Calculated properties

With r2SCAN on HSE06 geometries, we obtain for a substitutional Ca impurity at the Y site complexed with a substitutional N impurity at the O site in cubic O3Y2 (charge +2, spin 1, on the Y site with 6 O at a mean 2.28 Å, about C1 symmetry, nucleus: Ca with 5 O at 2.22 to 2.39 Å and 1 N at 2.45 Å, part of the defect, 2.45 Å from the atom with the most spin) (remark: the isotropic part lacks core polarization) a ⁴³Ca Fermi contact coupling of 1.86 MHz and an anisotropic ⁴³Ca hyperfine constant b (A∥ = a + 2b) of -0.81 MHz.

Calculations on a substitutional Ca impurity at the Ga site complexed with a substitutional Hf impurity at the Ga site in β-Ga2O3 (charge +1, spin 1/2, on the Ga site with 6 O at a mean 2.00 Å and the Ga site with 6 O at a mean 2.00 Å, about C1 symmetry, nucleus: Ca with 6 O at 2.15 to 2.31 Å, part of the defect, 2.29 Å from the atom with the most spin) with PBEsol on HSE06 geometries (remark: the isotropic part lacks core polarization) yield a ⁴³Ca Fermi contact coupling of 2.16 MHz and an anisotropic ⁴³Ca hyperfine constant b (A∥ = a + 2b) of -0.16 MHz.

Calculations on a substitutional Ca impurity at the Al site complexed with a substitutional Y impurity at the Al site in AlN (charge +1, spin 1, about Cs symmetry, nucleus: Ca with 5 N at 2.19 to 2.69 Å, part of the defect, 2.21 Å from the atom with the most spin) with HSE (remark: the isotropic part lacks core polarization) yield a ⁴³Ca Fermi contact coupling of -23.1 MHz and an anisotropic ⁴³Ca hyperfine constant b (A∥ = a + 2b) of -3.99 MHz.

Calculations on Ca on Al's site next to Hf on Al's site in alpha-Al2O3 (space group R-3c) (charge +2, spin 1, about C1 symmetry, nucleus: Ca with 6 O at 2.06 to 2.38 Å, part of the defect, 4.13 Å from the atom with the most spin) with r2SCAN on HSE06 geometries (remark: the isotropic part lacks core polarization) yield a ⁴³Ca Fermi contact coupling of -11.6 MHz and an anisotropic ⁴³Ca hyperfine constant b (A∥ = a + 2b) of -1.72 MHz.

Calculations on a substitutional Ca impurity at the Hf site complexed with a substitutional N impurity at the O site in monoclinic HfO2 (space group No. 14) (charge +2, spin 1/2, on the O site with 3 Hf at a mean 2.08 Å, about C1 symmetry, nucleus: Ca with 6 O at 2.11 to 2.32 Å and 1 N at 2.49 Å, part of the defect, 2.49 Å from the atom with the most spin) with r2SCAN on HSE06 geometries (remark: the isotropic part lacks core polarization) yield a ⁴³Ca Fermi contact coupling of -1.40 MHz and an anisotropic ⁴³Ca hyperfine constant b (A∥ = a + 2b) of -0.30 MHz.

With DD-PBE0 on HSE06 geometries, we obtain for C on O's site next to Ca on Zr's site in monoclinic ZrO2 (space group P21/c) (charge -1, spin 1/2, on the O site with 3 Zr at a mean 2.09 Å, about C1 symmetry, nucleus: Ca with 6 O at 2.21 to 2.42 Å, part of the defect, 2.99 Å from the atom with the most spin) (remark: the isotropic part lacks core polarization) a ⁴³Ca Fermi contact coupling of 0.62 MHz and an anisotropic ⁴³Ca hyperfine constant b (A∥ = a + 2b) of -0.07 MHz.